pre-reactive complex in the gas-phase insertion reaction of AlH(CH$_{3}$)$_{2}$ with SiCl$_{2}$ to give Al(SiHCl$_{2}$)(CH$_{3}$)$_{2}$, singlet
functional: ωB97X-D3(BJ)
relative entropy at 298 K and 1 bar (vs. separated reactants): -180.6 J/(mol K)
internuclear distance R(Al–Cl) of the additional bond between the two reactant fragments: 2.21 Å
Al-Cl Mayer bond order (extra bond between the reactants): 0.75
internuclear distance R(C–Si) of the additional bond between the two reactant fragments: 2.01 Å
C-Si Mayer bond order (extra bond between the reactants): 0.86
overall charge on the first reactant's atoms by Hirshfeld (stockholder) partitioning: 0.09 e

Al3Sc (space group Pm-3m), free-standing 1.02 nm thick (100) film, 5 atomic layers, both faces Al-terminated, with 6 O atoms/nm² adsorbed in an ordered layer on the top face
functional: RPBE on rescaled r2SCAN geometries
remark: not checked against measurements
[E(slab + n O) − E(slab) − (n/2) E(O$_{2}$)]/n without ZPE: -3.55 eV

a-InGaZnO$_{4}$ (cooling rate 270 K/ps), Zn atom (bonded to 5 O at 1.93 to 2.50 Å), defect-free, quenched sample 2
functional: HSE06 on r2SCAN geometries
remark: such values missed their lab check; a learned potential made the glass
⁶⁷Zn NMR quadrupolar coupling parameter C_Q: 25.5 MHz

amorphous InZnO_x (In/Zn = 5/1), In atom (bonded to 6 O at 2.07 to 2.33 Å), defect-free, quenched sample 2
functional: HSE06 on r2SCAN geometries
remark: such values missed their lab check, which had only other elements; a learned potential made the glass
¹¹⁵In NMR quadrupolar coupling parameter C_Q: -195 MHz

Al$_{3}$Ta(110)-Al surface carrying an atomic O adlayer, 1.4 nm² cell
functional: r2SCAN+rVV10//rev-vdW-DF2
remark: not checked against measurements; the surface itself rearranges; may be far too high, as forms that rebuild the surface were set aside
integral formation energy per adsorbate at 21.5 nm⁻², referred to gaseous O$_{2}$: -4.36 eV

clean Ru(0001) compared with amorphous SiO$_{2}$ with an OH density of 4.1 nm⁻², initial uptake of bis(acetylacetonato)dicarbonylruthenium after the inhibitor aniline (100 Pa; a full layer wherever it stays), precursor at 10 Pa
functional: transition-state theory on r2SCAN+rVV10 (no better than guessing on published processes)
remark: this method missed its lab check on sticking probabilities; first steps on ideal surfaces, not a film's selectivity; one patch of a glass that a learned potential made; the slab has a lower form; this approach missed its lab check on selectivity; uptake on Ru(0001) may be too high; uptake on SiO2 is rough
log10(R_Ru(0001)/R_SiO$_{2}$) for uptake at 250 °C: 11.9
log10(R_Ru(0001)/R_SiO$_{2}$) for uptake at 350 °C: 10.4

amorphous In-Ga-Zn oxide (In:Ga:Zn = 1:3:2), O atom (bonded to 1 Ga and 2 Zn; 3.15 Å from the defect) at interstitial H (charge -1; as a hydroxyl; nearest metals Zn at 2.5 Å, In at 2.7 Å, Ga at 2.8 Å, In at 2.8 Å and In at 3.0 Å)
functional: LAK on r2SCAN geometries
remark: such values missed their lab check; a learned potential made the glass; metals trap two of the electrons, and in HSE06 such forms are almost never as stable as charge +1; includes a lasting rearrangement of the glass; the sign means little, as η is near 1
¹⁷O NMR quadrupolar coupling parameter C_Q: 4.80 MHz

metal-insulator-metal stack (amorphous SiO$_{2}$, W(110) electrodes, O excess of 1.8 atoms/nm²), O atom (bonded to 1 Si at 1.65 Å and 3 W at 2.17 to 2.25 Å; 1.4 Å outside the electrode's outer plane) in a stack
functional: LAK ΔSCF on r2SCAN geometries
remark: atoms' shifts narrowly missed their lab check; one small model of the interface; the stack has a lower, rebuilt form; the shift's zero is unsure by a few tenths of an eV
O 1s XPS chemical shift referenced to the average binding energy of amorphous SiO$_{2}$ sites 3 to 5.5 Å from the metal: -0.40 eV

elementary step CH$_{2}$NHC* + * → CHNHC* + H* on Ir(111)
functional: optB88-vdW//rev-vdW-DF2
remark: the same calculation in rev-vdW-DF2 missed its lab check
intrinsic activation energy of the surface step, from the adsorbed reactant: 0.82 eV

polar orthorhombic (Pca21) ZrO2 with Y on 12.5% of the cation sites and F on 6.25% of the anion sites, stress-free, one quasi-random Zr28Y4O60F4 cell, uniform polarization reversal with oxygen crossing the cation planes, through Pbcm
functional: HSE06 on r2SCAN+rVV10 geometries
remark: not checked against measurements
ferroelectric switching barrier: 155.7 meV per formula unit

C$_{6}$H$_{6}$/Co(0001)
functional: r2SCAN+rVV10//rev-vdW-DF2
remark: the same calculation in rev-vdW-DF2 missed its lab check
ΔE$_{ads}$ (negative for stable adsorption): -1.61 eV
formation energy with CH$_{4}$(g) and H$_{2}$(g) as reference states: 5.66 eV

wurtzite AlN (space group P63mc), Hf on Al's site, charge +1, no free-carrier scattering, 1e20 defects/cm³, averaged over directions
functional: r2SCAN + T-matrix and Boltzmann transport
remark: this method missed its lab check on dopants that give free carriers; the defect's scattering is probably a little low
lattice thermal conductivity at 300 K with defect scattering from force-constant changes only: 230 W/m-K

hydroxylated ($\bar{1}$11) face of monoclinic-phase HfO$_{2}$ with singly coordinated OH at 2.3 nm⁻² and bridging OH at 2.3 nm⁻², band of the Zn-C stretch of CH2 bonded to C and Zn (one mode per cell) at the reacting site after the step O-H* + ZnEt2 → O-ZnEt* + C2H6, 1.3 nm² cell
functional: PBEsol
remark: not checked against measurements; the product may have lower forms
out-of-plane IR intensity per cell: 1.6 km/mol

SrTiO$_{3}$ perovskite with 1 Zn on Ti sites and 1 oxygen vacancy per 8 f.u., lowest arrangement found, stress-free, space group P1, pseudocubic axes a ≤ b ≤ c, single domain at 0 K and fixed strain
functional: PBEsol
remark: the same calculation in r2SCAN+rVV10 missed its lab check; a very soft mode makes the permittivity uncertain along one axis; functionals disagree over twofold along one direction; the cell is polar, so this may be a frozen ferroelectric's response; omits the quantum motion that keeps real SrTiO3 non-polar
lowest principal static k-value: 192
intermediate principal static dielectric constant: 256
max. principal static k-value: 1230

bare (110)-oriented molybdenum surface, C atom (in C6H18HfN3; bonded to 3 H and N; C-N 1.47 Å; one of 5 alike) of the adsorbed product of the step Hf(NMe2)4 → Hf(NMe2)3* + NMe2*, coverage 0.89 per nm²
functional: RPBE ΔSCF on r2SCAN+rVV10 geometries
remark: its lab check passed, but had no case like this; the product may have lower forms
C 1s binding energy (referenced to the Fermi level, calibrated to one measured line): 285.57 eV

SnBrI$_{2}$⁺ → SnBrI⁺ + I (gas phase)
functional: ωB97M-V//ωB97X-D3(BJ)
remark: not checked against measurements
energy of dissociation at 0 K: 2.03 eV

IrF6* + SiI3* → IrF5* + SiFI3* on the Si-terminated IrSi(011) surface (b < a < c)
functional: rev-vdW-DF2
remark: this method puts whole depositions too far uphill
energy change of the surface reaction, each species adsorbed on its own: -0.94 eV

gas-phase reaction Ga(CH2SiMe3)Cl2 → GaCl2 + CH2SiMe3
functional: a collision-limit estimate on PBE0-D3(BJ)
remark: not checked against measurements
log10(k∞,max/s⁻¹) at 200 °C: -14.9
log10(k∞,max/s⁻¹) at 300 °C: -8.8
log10(k∞,max/s⁻¹) at 400 °C: -4.6

amorphous In-Ga-Zn oxide (In:Ga:Zn = 2:1:3), Zn atom (neighbours O at 1.90, 1.94 and 2.09 Å; H at 1.70 Å; nearest metal In at 3.04 Å; 1.7 Å from the defect) at an O vacancy holding one H (charge 0; as H on metal; the missing O was bonded to 2 In and 1 Zn; nearest metals Zn at 1.8 Å, In at 2.1 Å, In at 2.3 Å, In at 3.4 Å and Zn at 3.4 Å)
functional: HSE06 on r2SCAN geometries
remark: not checked against measurements; a learned potential made the glass; it may ionize in a larger cell; the isotropic part lacks core polarization; this form is never the stable one in HSE06
isotropic HFCC of ⁶⁷Zn: 43.2 MHz
smallest-magnitude principal value of the ⁶⁷Zn hyperfine tensor: 40.4 MHz
⁶⁷Zn HFC tensor principal value of intermediate magnitude: 41.3 MHz
largest-magnitude ⁶⁷Zn A-tensor principal component: 48.0 MHz

V_O in amorphous In-Ga-O (In:Ga = 1:2 at. ratio), mean over samples, Fermi level at the conduction band minimum, against ½O2
functional: HISS
remark: a learned potential made the glass; not checked against measurements
formation energy at the most stable site in charge state +2: 3.16 eV
formation energy at the most stable site in charge state 0: 2.90 eV

a free-standing (001) film of 6 cation layers cut from polar orthorhombic (Pca21) Hf0.5Zr0.5O2, polar axis c, Hf and Zr in alternate planes, with 3 H2O taken up on each face and 1 × (H⁺ taken off on the positive face and H⁺ added on the negative face) per 26 Å² cell
functional: r2SCAN+rVV10
remark: not checked against measurements
relative polar displacement (film center/bulk, along P$_{bulk}$): 108 %
magnitude of the in-plane cation off-centering relative to the anions at the slab center: 0.005 Å
mid-film polar displacement δ$_{z}$ (cations relative to anions, z toward the positive face): 0.313 Å

otherwise H-covered Si(001)-2×1, band of the antisymmetric deformation of CH3 bonded to Si (2 modes per cell) at the reacting site after the step SiH3CH3(g) → SiH2CH3* + H* (at the two atoms of one dimer (bare Ge and bare Ge)), 2.4 nm² cell
functional: rev-vdW-DF2
remark: not checked against measurements; the product may have lower forms
out-of-plane IR intensity per cell: 6.0 km/mol

a-SiO$_{2}$ (4.1 OH/nm²), band of the O-H stretch of hydrogen-bonded OH bonded to Si (one mode per cell) at the reacting site before the step O-H* + O-MoCl4* → (O)2MoCl3* + HCl (earlier: MoCl5 binds at O-H and loses Cl as HCl), 1.5 nm² cell
functional: r2SCAN+rVV10
remark: one small patch, and a learned potential made the glass
average length of the stretching bonds: 0.968 Å
longitudinal Cartesian force constant between the bonded atoms: 47.1 eV/Å²
H···O hydrogen-bond length: 2.11 Å

Zn$_{2}$SnO$_{4}$ (space group P4$_{1}$22, No. 91), point defect Y$_{Zn}$, on the 4c site with 4 O neighbours at a mean 1.99 Å, with chemical potentials relative to the elements of 0 eV for Y and 0 eV for Zn
functional: r2SCAN with HSE06 band edges + a hydrogenic model with r2SCAN's band mass
remark: not checked against measurements
defect formation energy at the valence band maximum (q = 0): -3.94 eV